Crystal & Symmetry & System & Method & Substitution energy [eV] \\
\hline
ordered Si₀.₈₇₅Ge₀.₁₂₅ & #215 & substitutional antimony on the germanium site (SbGe), 1 of 4 replaced & DFT (r2SCAN) & 1.08 \\
Sn₂CdMgO₆ & #146 & substitutional gallium on the tin site (GaSn) (site 1 of 2), 1 of 8 replaced & DFT (PBEsol) & 1.64 \\
GaNi₂Mg & #225 & substitutional manganese on the magnesium site (MnMg), 1 of 8 replaced & DFT (r2SCAN) & -0.31 \\
ordered Mg₀.₇₅Zn₀.₂₅O & #221 & substitutional aluminum on the zinc site (AlZn), 1 of 4 replaced & PBE+D3(BJ) & -1.27 \\